DFT results

| crystal | symmetry | functional | result |
|---|---|---|---|
| Pd12Cu6Sb (palladium copper antimonide) | R-3 | r2SCAN | mean Bader basin volume (Pd) 15.4 Å³; mean Bader basin volume (Cu) 11.5 Å³; mean Bader basin volume (Sb) 15.8 Å³ |
| intermetallic DyPdBi | F-43m | r2SCAN | mean Bader basin volume (Dy) 17.8 Å³; mean Bader basin volume (Pd) 23.4 Å³; mean Bader basin volume (Bi) 32.9 Å³ |
| ErS6Sb2Tl3 | C2/m | r2SCAN+rVV10 | mean Bader basin volume (Tl) 29.1 Å³; mean Bader basin volume (Er) 15.0 Å³; mean Bader basin volume (Sb) 20.0 Å³; mean Bader basin volume (S) 27.1 Å³ |
| intermetallic LaMg6Cu2 | P4/mmm | r2SCAN | mean Bader basin volume (La) 25.1 Å³; mean Bader basin volume (Mg) 16.8 Å³; mean Bader basin volume (Cu) 35.0 Å³ |
| intermetallic SrNiSn | P4/nmm | r2SCAN | mean Bader basin volume (Sr) 21.9 Å³; mean Bader basin volume (Ni) 17.4 Å³; mean Bader basin volume (Sn) 36.0 Å³ |
| LuFeB4 | Pbam | r2SCAN | mean Bader basin volume (Lu) 11.7 Å³; mean Bader basin volume (Fe) 9.5 Å³; mean Bader basin volume (B) 8.4 Å³ |
| C5H5N9 | P-1 | r2SCAN+rVV10 | mean Bader basin volume (C) 8.3 Å³; mean Bader basin volume (H) 4.8 Å³; mean Bader basin volume (N) 13.3 Å³ |
| Co5Zn3 | Cmmm | r2SCAN | mean Bader basin volume (Co) 11.8 Å³; mean Bader basin volume (Zn) 11.7 Å³ |
| GeMgSe4Tl2 | I-42m | r2SCAN+rVV10 | mean Bader basin volume (Tl) 27.3 Å³; mean Bader basin volume (Mg) 6.9 Å³; mean Bader basin volume (Ge) 15.3 Å³; mean Bader basin volume (Se) 33.8 Å³ |
| auerbakhite (As2MnS5Tl2) | - | r2SCAN | mean Bader basin volume (Tl) 31.9 Å³; mean Bader basin volume (Mn) 12.0 Å³; mean Bader basin volume (As) 21.3 Å³; mean Bader basin volume (S) 26.5 Å³ |
| intermetallic Ti3Zn7 | C2/m | r2SCAN | mean Bader basin volume (Ti) 11.6 Å³; mean Bader basin volume (Zn) 16.0 Å³ |
| YCoB (yttrium cobalt boride) | P4/nmm | r2SCAN+rVV10 | mean Bader basin volume (Y) 21.5 Å³; mean Bader basin volume (Co) 11.1 Å³; mean Bader basin volume (B) 14.2 Å³ |
| CoO4P | Cmcm | r2SCAN+U | mean Bader basin volume (Co) 7.8 Å³; mean Bader basin volume (P) 2.8 Å³; mean Bader basin volume (O) 13.3 Å³ |
| Ba3OSi | Pnma | r2SCAN+rVV10 | mean Bader basin volume (Ba) 28.9 Å³; mean Bader basin volume (Si) 49.1 Å³; mean Bader basin volume (O) 16.2 Å³ |
| intermetallic KBaHg6 | P-6m2 | r2SCAN | mean Bader basin volume (K) 20.5 Å³; mean Bader basin volume (Ba) 27.9 Å³; mean Bader basin volume (Hg) 32.0 Å³ |
| SrIr2Al2 | I4/mmm | r2SCAN | mean Bader basin volume (Sr) 16.9 Å³; mean Bader basin volume (Ir) 32.3 Å³; mean Bader basin volume (Al) 6.8 Å³ |